Computed values

[PBE] monoclinic In2Cu3Sn2 (space group C2/m, monoclinic): electronic density of states near the Fermi level (within about 0.2 eV) = 0.402 states/eV per atom
[optB88-vdW] cubic Ir2Cu (space group Fm-3m, cubic), under 20 GPa: electronic density of states near the Fermi level (within about 0.2 eV) = 1.384 states/eV per atom, ⟨vF⟩ = 3.753 10⁵ m/s
[rev-vdW-DF2] WPtSe4 (space group P3m1): electronic density of states near the Fermi level (within about 0.2 eV) = 0.187 states/eV per atom
[PBE] tetragonal RuRhAl2 (space group P4/mmm, tetragonal): electronic density of states near the Fermi level (within about 0.2 eV) = 0.434 states/eV per atom, ⟨vF⟩ = 5.190 10⁵ m/s
[rev-vdW-DF2] hexagonal HgSnS2 (space group P-6m2, hexagonal): electronic density of states near the Fermi level (within about 0.2 eV) = 0.172 states/eV per atom
[PBEsol] fluorite-type cobalt disilicide: electronic density of states near the Fermi level (within about 0.2 eV) = 0.354 states/eV per atom, ⟨vF⟩ = 7.339 10⁵ m/s
[LDA] Y2CNIBr, 2D form: electronic density of states near the Fermi level (within about 0.2 eV) = 0.181 states/eV per atom
[PBEsol] monoclinic NbTa3P4 (space group Pm, monoclinic), -2.4% strain applied along the [100] axis: electronic density of states near the Fermi level (within about 0.2 eV) = 0.315 states/eV per atom, strain energy = 5.724 meV/atom, stress along the uniaxial loading direction (positive for tension) = -5.140 GPa
[PBE] bcc elemental potassium: electronic density of states near the Fermi level (within about 0.2 eV) = 0.654 states/eV per atom, ⟨vF⟩ = 9.053 10⁵ m/s, Hill shear modulus = 2.86 GPa, Young's modulus E in the Hill approximation = 7.54 GPa, elastic stiffness c11 = 9.16 GPa, elastic stiffness c12 = 5.87 GPa [experiment: shear modulus 1.3 GPa (bcc), Young's modulus 3.4 GPa, C11 3.7 GPa (bcc, single crystal, 298 K), C12 3.153 GPa (single crystal)]
[PBE] rhombohedral ZrTaC2 (space group R-3m, rhombohedral), +1% strain applied along the [0001] axis: electronic density of states near the Fermi level (within about 0.2 eV) = 0.281 states/eV per atom, ⟨vF⟩ = 7.383 10⁵ m/s
[LDA] orthorhombic SbNbSe4 (space group Cmmm, orthorhombic), at the lattice parameters of SbNbS4: electronic density of states near the Fermi level (within about 0.2 eV) = 0.483 states/eV per atom
[LDA] MnPdNi2 (space group R3m) (remark: not the ground state): electronic density of states near the Fermi level (within about 0.2 eV) = 1.577 states/eV per atom, ⟨vF⟩ = 2.433 10⁵ m/s, DOS spin polarization near EF = -6.59 %, max. atomic spin moment ms = 0.317 μ_B
[PBE+D3(BJ)] TiSnSe4 (space group P2/m), at 4 GPa: electronic density of states near the Fermi level (within about 0.2 eV) = 0.277 states/eV per atom
[PBE+D3(BJ)] cubic lanthanum hexaboride (LaB6) (space group Pm-3m, cubic): electronic density of states near the Fermi level (within about 0.2 eV) = 0.135 states/eV per atom
[r2SCAN+rVV10] Hf2TiCrN4 (space group P2/m), +1.5% biaxial strain in the (100) plane: electronic density of states near the Fermi level (within about 0.2 eV) = 0.425 states/eV per atom, DOS spin polarization near EF = 5.66 %, max. atomic spin moment ms = 2.408 μ_B
[PBEsol] Ga3AlN2As2 (space group Cmm2), -1% biaxial strain in the (001) plane: electronic density of states near the Fermi level (within about 0.2 eV) = 0.151 states/eV per atom, strain energy = 1.337 meV/atom, mean in-plane stress σ∥ (positive = tensile) = -1.321 GPa
[LDA] orthorhombic SrAg2Hg (space group Cmcm, orthorhombic): electronic density of states near the Fermi level (within about 0.2 eV) = 0.400 states/eV per atom
[LDA (VWN)] AgNi (space group P4/mmm), +1.2% uniaxial strain along [001]: electronic density of states near the Fermi level (within about 0.2 eV) = 1.488 states/eV per atom, ⟨vF⟩ = 2.514 10⁵ m/s, DOS spin polarization near EF = -47.68 %, max. atomic spin moment ms = 0.249 μ_B
[LDA] monoclinic Sc3CoBC3 (space group Cm, monoclinic), +1.5% [100] uniaxial strain, lateral dimensions fixed: electronic density of states near the Fermi level (within about 0.2 eV) = 0.436 states/eV per atom, strain energy = 2.440 meV/atom, stress along the uniaxial loading direction (positive for tension) = 4.980 GPa
[PW91] orthorhombic BiP3Se2Te4 (space group Imm2, orthorhombic), under 6 GPa: electronic density of states near the Fermi level (within about 0.2 eV) = 0.519 states/eV per atom
[PBE] tetragonal La2RuCuSb4 (space group P-4m2, tetragonal), +1% biaxial strain parallel to (100): electronic density of states near the Fermi level (within about 0.2 eV) = 0.747 states/eV per atom, DOS spin polarization near EF = 1.47 %, max. atomic spin moment ms = 0.216 μ_B, strain energy = 1.487 meV/atom, mean in-plane stress σ∥ (positive = tensile) = 0.933 GPa
[LDA (VWN)] tetragonal FeNi2Ge (space group P4/mmm, tetragonal), +2% biaxial strain parallel to (001) (remark: not the ground state): electronic density of states near the Fermi level (within about 0.2 eV) = 0.902 states/eV per atom, ⟨vF⟩ = 1.830 10⁵ m/s, DOS spin polarization near EF = -68.83 %, max. atomic spin moment ms = 2.048 μ_B
[PBE] orthorhombic FeCoB2 (space group Amm2, orthorhombic): electronic density of states near the Fermi level (within about 0.2 eV) = 0.630 states/eV per atom, ⟨vF⟩ = 2.048 10⁵ m/s, DOS spin polarization near EF = -31.03 %, max. atomic spin moment ms = 0.989 μ_B
[PBE] hexagonal carborundum (SiC) (space group P-6m2, hexagonal): electronic density of states near the Fermi level (within about 0.2 eV) = 0.283 states/eV per atom, ⟨vF⟩ = 10.85 10⁵ m/s, relative energy E_rel (reference: Pm structure) = 455.1 meV/atom
[PBE] cubic Sr2MnFeO6 (space group Fm-3m, cubic), under 5 GPa (remark: doubtful): electronic density of states near the Fermi level (within about 0.2 eV) = 0.253 states/eV per atom, DOS spin polarization near EF = 48.87 %
[vdW-DF] MnFePd6 (space group P4/mmm), on the lattice of MnFeNi6: electronic density of states near the Fermi level (within about 0.2 eV) = 0.605 states/eV per atom, DOS spin polarization near EF = -4.07 %, max. atomic spin moment ms = 3.274 μ_B
[LDA] hexagonal TaVN2 (space group P-6m2, hexagonal), +1% biaxial strain parallel to (0001): electronic density of states near the Fermi level (within about 0.2 eV) = 0.128 states/eV per atom
[PBEsol] rhombohedral LuWAs3 (space group R-3c, rhombohedral), under 8 GPa: electronic density of states near the Fermi level (within about 0.2 eV) = 0.657 states/eV per atom
[LDA] orthorhombic YHfFe2Co2 (space group Imm2, orthorhombic): electronic density of states near the Fermi level (within about 0.2 eV) = 1.089 states/eV per atom, DOS spin polarization near EF = -27.84 %, max. atomic spin moment ms = 1.778 μ_B
[PBEsol] LaIrGe3 (space group I4mm): electronic density of states near the Fermi level (within about 0.2 eV) = 0.306 states/eV per atom
[vdW-DF-cx] HSbTe3 (space group R-3), on the lattice of HAsTe3: electronic density of states near the Fermi level (within about 0.2 eV) = 0.447 states/eV per atom
[PBE] trigonal Ga2AlBN2As2 (space group P3m1, trigonal): electronic density of states near the Fermi level (within about 0.2 eV) = 0.092 states/eV per atom